Calculated properties

| Crystal | Space group | Case | Theory | Remark | Result |
|---|---|---|---|---|---|
| diffusive transport of oxygen along the Σ5[001](310) symmetric tilt GB in tungsten (bcc) | - | - | RPBE | the same calculation in r2SCAN missed its lab check | energy penalty for substitutional occupancy by O relative to its most stable state there 1.39 eV; interstitial O energy relative to the most stable O site there 0.00 eV |
| amorphous In-Ga-Zn-O (In:Ga:Zn = 2:3:1) | - | In atom (neighbours O at 2.07, 2.11, 2.27 and 2.38 Å; H at 1.78 Å; nearest metal Ga at 3.28 Å; 1.65 Å from the defect) at an O vacancy holding one H (charge -1; as H on metal; the missing O was bonded to 2 In and 1 Ga; nearest metals In at 1.6 Å, Ga at 2.4 Å, In at 2.4 Å, Ga at 2.8 Å and Zn at 3.1 Å) | LAK ΔSCF on r2SCAN geometries | not checked against measurements; a learned potential made the glass; metals trap two of the electrons, and in HSE06 such forms are almost never as stable as charge +1; without the cell's charged background, about 0.2 eV higher per unit of positive charge | In 3d core-level shift (CLS) from the mean In binding energy in the pristine film -0.23 eV |
| amorphous Ta2O5 with 4.7 OH per nm² | - | C atom (in C6H19N3OTa; bonded to 3 H and N; one of 6 alike) of the adsorbed product of the step O-Ta(NMe2)4* + H2O → O-Ta(NMe2)3(OH)* + HNMe2 (earlier: Ta(NMe2)5 binds at O-H and loses NMe2 as HNMe2), coverage 0.79 per nm² | r2SCAN ΔSCF on r2SCAN+rVV10 geometries | not checked against measurements; one small patch, and a learned potential made the glass; the surface is metastable, as it has a lower form; the product may have lower forms | carbon 1s core-level binding-energy shift relative to C bonded to 3 H and N in gaseous Ta[N(CH3)2]5 -0.39 eV; initial-state part of the C 1s shift (relative to C bonded to 3 H and N in gaseous Ta(NMe2)5) 0.40 eV; final-state (screening) part of the C 1s shift (relative to C bonded to 3 H and N in gaseous Ta(NMe2)5) -0.79 eV |
| bixbyite In2O3 | Ia-3 | Au on In's site, charge +1, spin 1/2, on the In site with 6 O at a mean 2.18 Å, about Ci symmetry, nucleus: In with 6 O at 2.12 to 2.27 Å, 3.35 Å from the atom with the most spin, mean of 2 alike | PBEsol on HSE06 geometries | this charge is never the stable one; the isotropic part lacks core polarization | indium-115 isotropic HFC constant -10.4 MHz; anisotropic ¹¹⁵In hyperfine interaction constant b (A∥ = a + 2b) 0.06 MHz |
| α-cristobalite SiO2(101) surface with 4.9 single silanol groups per nm² | - | band of the Sn-O stretch of OH bonded to Sn (one mode per cell) at the reacting site after the step Sn-O-H* + HfCl4 → Sn-O-HfCl3* + HCl (earlier: SnCl4 binds at O-H and loses Cl as HCl, then H2O replaces the grafted group's Cl with OH, releasing HCl (three times)), cell area 1.6 nm² | r2SCAN+rVV10 | the product may have lower forms | avg. bond length (stretching bonds) 1.953 angstrom; interatomic force constant along the bond axis, from the Cartesian Hessian 18.9 eV/Å²; contribution of the assigned motion to the band 32 % |
| amorphous In-Ga-Zn-O (In:Ga:Zn = 3:2:1) | - | O atom (bonded to 3 In and 1 Zn; 3.88 Å from the defect) at interstitial H (charge +1; as a hydroxyl; nearest metals Ga at 2.5 Å, In at 2.6 Å, Ga at 2.6 Å, In at 2.7 Å and In at 2.8 Å) | r²SCAN | not checked against measurements; a learned potential made the glass; without the cell's charged background, about 0.2 eV higher per unit of positive charge; with the core hole its sign may differ | initial-state contribution to the O 1s binding energy shift from the average over O atoms in the defect-free film -0.39 eV; O 1s binding energy shift without final-state effects, relative to the same atom in the absence of the defect 0.06 eV |
| amorphous In-Ga oxide (In:Ga = 2:1) | - | In atom (bonded to 6 O at 2.07 to 2.36 Å), defect-free, quenched sample 7 | HSE06 on r2SCAN geometries | such values missed their lab check, which had only other elements; a learned potential made the glass | C_Q (e²qQ/h) of ¹¹⁵In 318 MHz |
| Nb2O5 glass | - | one triplet O2 molecule, guest in the most stable position of one cell, its centre 2.36 Å from the nearest atom of the empty glass, nearest guest–host pair O–O at 2.69 Å | rev-vdW-DF2 on r2SCAN+rVV10 geometries | not checked against measurements; a learned potential made the glass; the search can miss sites where the gas takes an electron or reacts | binding energy of the dissolved species in the host (free gas as zero, negative if bound) -0.01 eV |
| Langmuir–Hinshelwood step N2H4* + I* → NH2NH* + HI* on the (321) surface of Mo precovered with 5.4 I per nm² | - | surface cell area 1.11 nm² | RPBE//rev-vdW-DF2 | the layer rearranges into a higher form than its reference, and a lower one may exist; it binds differently on the clean surface | transition-state destabilisation relative to the clean surface, both energies referenced to the gas (positive = less stable) 1.65 eV |
| zircon (ZrSiO4) | - | point defect Rh_Si | HSE | - | nearest-neighbour Rh–O distance, charge state -1 1.89 angstrom; Rh displacement from the ideal lattice site, charge state -1 0.32 angstrom; nearest-neighbour Rh–O distance, charge state -2 1.92 angstrom; Rh displacement from the ideal lattice site, charge state -2 0.57 angstrom; nearest-neighbour Rh–O distance, charge state -3 1.95 angstrom; Rh displacement from the ideal lattice site, charge state -3 0.94 angstrom |
| amorphous In-Ga oxide (In:Ga = 1:2) | - | Ga atom (neighbours O at 1.80, 1.93 and 1.97 Å; nearest metal Ga at 2.90 Å; 1.71 Å from the defect) with the most spin in its sphere at an O vacancy with one H 2.4 Å away (charge 0; as H on metal; the missing O was bonded to 2 In and 1 Ga; the metals nearest to the vacant site are Ga at 1.7 Å, In at 2.0 Å, In at 2.6 Å, In at 3.1 Å and Ga at 3.5 Å) | HSE06 on r2SCAN geometries | a learned potential made the glass; this form is never the stable one in HSE06 | spin-up minus spin-down s-electron count in the atomic PAW sphere 0.171 electrons; p spin population ρ_p inside the atom's PAW sphere 0.125 electrons; d-orbital spin population in the atom's PAW sphere 0.004 electrons |
| gas-phase dissociative ionization e⁻ + CoCp(NMe3) → Co(NMe3)⁺ + Cp + 2 e⁻ | - | - | PBE0-D3(BJ)//ωB97X-D3(BJ) | not checked against measurements | reaction threshold energy from thermochemistry at 0 K 9.13 eV |
| molybdenum monophosphide | P-6m2 | calcium diffusion by exchange with a vacancy, Mo sublattice, paired with V_Mo, rich limits at the elemental references or the onset of spontaneous vacancy formation, other compounds not considered | r²SCAN | this method missed its lab check; a structure wasn't relaxed in its final electronic state; diffusion in real samples may be far faster | Mo-rich activation energy for diffusion via equilibrium vacancies 6.02 eV; P-rich activation energy for diffusion via equilibrium vacancies 4.61 eV |
| dissociation of adsorbed CH2NH2 into CH2NH* and H* on Al-terminated NiAl(100) | - | - | RPBE//rev-vdW-DF2 | - | activation barrier relative to the adsorbed reactant 1.03 eV |
| TiN(111), with a full layer of NH in the places of the next N | - | N atom (in NH3, which has no bond to the surface; bonded to 3 H; accepting an H bond from N, donating an H bond to N) of reacted NH2 (turned into NH3 (with H from the slab, with no bond to the surface)), coverage 1.08 per nm² | r2SCAN on r2SCAN+rVV10 geometries | an idealized termination; other products may be lower; a charge-transfer final state, so the main line may lie higher | net Bader charge of the core-ionized nitrogen atom, core-hole charge included -1.36 e; Bader electrons gained by the adsorbate upon core-hole creation (overestimates the charge transfer) 0.60 |
| the reactant complex of the gas-phase ligand exchange Sb(N(CH3)2)3 + BH3 → SbH(N(CH3)2)2 + BH2N(CH3)2 | - | singlet | ωB97M-V//ωB97X-D3(BJ) | not checked against measurements | ΔH(298 K) relative to separated reactants -156.7 kJ/mol |